Computed values

| Formula | Space group | System | measured | Theory | Remark | Result |
|---|---|---|---|---|---|---|
| PdAu2 | R-3m | (10-11) surface, 13.5 Å film | - | GGA-PBEsol | - | work function 5.20 eV |
| CuAl2-type iron distannide | - | - | ordered moment 1.6 μB (tetragonal, for Fe, neutron diffraction) | LDA (VWN) | not the ground state | density of states within about 0.4 eV of the Fermi level 0.725 states/eV per atom; spin polarisation near the Fermi level -31.53 %; largest spin moment on one atom 1.743 μB |
| Pd₃CuO₆ | Cmmm | - | - | BEEF-vdW | - | density of states within about 0.4 eV of the Fermi level 0.343 states/eV per atom |
| In5Cl3I2 | C2/m | (100) surface, 19.0 Å film | - | HSE03 | - | calculated band gap 2.10 eV |